* orthorhombic (Pca2_1) Hf₀.₅Zr₀.₅O₂(001) ferroelectric capacitor with Ni(110) electrodes at zero bias, ferroelectric: ordered alloy, 8 cation layers, single domain, electrodes: FCC Ni strained to the ferroelectric, interfaces: abrupt, polarization reference: cubic fluorite: r2SCAN+rVV10 (remark: the same calculation in HSE06 missed its lab check) hole Schottky barrier height with polarization pointing toward the interface 1.94 eV
* a shorted capacitor of polar (Pca21) Hf0.5Zr0.5O2 (001) between Ir(111) electrodes, 8 cation planes thick, ordered alloy, fcc Ir strained to fit the film, abrupt single-domain model, polarization counted from cubic fluorite: r2SCAN+rVV10 (remark: the same calculation in HSE06 missed its lab check; the electrode is strained by up to 6.7%) hole Schottky barrier height with polarization pointing toward the interface 1.43 eV